Computed values

Formula  System  Method  Remark  Energy relative to the bulk rutile (P42/mnm) phase [meV per cation]
free-standing α-PbO$_2$-type (Pbcn) TiO$_2$(001) slab with 2 cation layers  indexed on a 4.5 × 5.5 × 4.9 Å cell, bare  PBEsol on r²SCAN+rVV10 geometries  not checked against measurements; the film left that phase as it relaxed, and what it became depends on the search; these methods wrongly put other TiO2 phases below rutile  777.2